| Crystal | Symmetry | Functional | Result |
|---|---|---|---|
| La3AuIn3 | C2/m | r2SCAN | nearest neighbours (Au–In) 2.81 Å; nearest neighbours (In–In) 2.93 Å; nearest neighbours (La–In) 3.32 Å |
| Zr2USr3N6 | C2/m | r2SCAN | mean Bader basin volume (Sr) 16.7 Å³; mean Bader basin volume (U) 16.2 Å³; mean Bader basin volume (Zr) 11.8 Å³; mean Bader basin volume (N) 15.1 Å³ |
| C8H5BrN2S | P-1 | HSE06 | calculated band gap 3.28 eV |
| ferroelectric CDP | - | r2SCAN | electron density of states mass 0.48 m_e; effective density of conduction states at 300 K 8.3e+18 per cm³; distance to the next conduction band 1.69 eV; hole mass 8.4 m_e; hole density of states mass 9.1 m_e; effective density of valence states at 300 K 6.9e+20 per cm³ |